Calculations on Fe2Pt3Ni3 [P-4m2] with LDA (VWN) yield a mean density of states in a window of roughly ±0.2 eV centred on E_F of 0.964 states/eV per atom, a spin polarisation near the Fermi level of -54.69 % and a maximum local spin moment of 2.951 μB. With DFT-PBE, we obtain for AuCuNiSn [Pmn21] (+1% strain along [001], no Poisson relaxation) a mean density of states in a window of roughly ±0.2 eV centred on E_F of 0.464 states/eV per atom, a strain energy of 0.639 meV/atom and a σ (uniaxial, tension positive) of 1.427 GPa.